Calculated properties

rVV10 predicts that Bi2Hg3S2Cl8 (C2/m) has a bulk modulus B_0 of 31 GPa. PBEsol predicts that ZnCdMg2O4 (Pm) has a bulk modulus B_0 of 121 GPa. In the lab, Ge (Fd-3m) shows a bulk modulus of 75.2 GPa (diamond, 300 K). WC predicts that Ge-I has a bulk modulus B_0 of 68 GPa. r²SCAN predicts that Al3GaSb4 (Pm) has a bulk modulus B_0 of 55 GPa. In experiments on Mn (α, I-43m), the bulk modulus is 120 GPa. LDA gives Mn (Fm-3m) (remark: doubtful) a bulk modulus B_0 of 332 GPa. PBEsol gives Cd4Te3S (P-43m) a bulk modulus B_0 of 46 GPa. MACE-MPA-0 (machine-learned potential) gives Ta2O5 (Pbam) (remark: doubtful: it relaxed to a cell whose proportions differ from the given one's by over 8%) a bulk modulus B_0 of 41 GPa. PET-OMAD-S (machine-learned potential) gives Sn3GeSi8 (C2) a bulk modulus B_0 of 69 GPa. PET-OMAD-S (machine-learned potential) gives Al2Ga4SbAs5 (Cm) a bulk modulus B_0 of 61 GPa. PET-MAD-S 1.6 (machine-learned potential) gives Nb4ZrHf3N8 (P-6m2) a bulk modulus B_0 of 238 GPa. r²SCAN+rVV10 predicts that AlB5N6 (P-62m) has a bulk modulus B_0 of 135 GPa. GFN1-xTB (tight binding) predicts that Ga2InAs3 (Cm) has a bulk modulus B_0 of 61 GPa. PBEsol predicts that CdZn4S5 (R3m) has a bulk modulus B_0 of 74 GPa. MACE-MPA-0 (machine-learned potential) gives Y2LiNaSe4 (C2/m) a bulk modulus B_0 of 38 GPa. As measured, CsI (CsCl structure, Pm-3m) has a bulk modulus of 12.47 GPa (Murnaghan fit to 45 kbar, piston displacement compression). LDA predicts that rock-salt CsI has a bulk modulus B_0 of 14 GPa. When HfN (Fm-3m) is measured, the bulk modulus is 306 GPa (rock salt). LDA gives rock-salt HfN (Fm-3m) a bulk modulus B_0 of 310 GPa. vdW-DF-cx predicts that CdZnTe2 (P-4m2) has a bulk modulus B_0 of 50 GPa. PBEsol gives Co4SiGe3 (Cm) a bulk modulus B_0 of 179 GPa. PET-OMAD-S (machine-learned potential) gives Li3PS2Se2 (Fmm2) a bulk modulus B_0 of 31 GPa. PET-OMat-S (machine-learned potential) gives TaAg2CuSe4 (P-42m) a bulk modulus B_0 of 26 GPa. PET-OMat-S (machine-learned potential) gives Al6Ga3In2ScP12 (P1) a bulk modulus B_0 of 73 GPa. SevenNet-l3i5+D3(BJ) (machine-learned potential) predicts that InAl3As3Sb (Cm) has a bulk modulus B_0 of 62 GPa. SevenNet-0 (machine-learned potential) gives Ta4LiNa3O12 (R32) a bulk modulus B_0 of 130 GPa. Stillinger-Weber (force field) predicts that Zn3Cd2S3Se2 (R3m) has a bulk modulus B_0 of 73 GPa.